DFT results

KBiS2 (R-3m), (10-10) surface, 7.2 Å film by HSE06@PBE → electron affinity (EA) 4.05 eV
Sc2Pt3Si2 (scandium platinum silicide), (010) surface slab, about 9 Å thick, with Zr for the outermost Sc by PBE → calculated bandgap 0.00 eV
Sn2GeSeTe2(010) (P21/m), 6.5 Å film by HSE06@PBE → E_vac − E_VBM 4.84 eV
In3GaSe3S (Cm), freestanding sheet, 1 layer by r2SCAN+D3(BJ) → cleaving energy 0.25 J m⁻²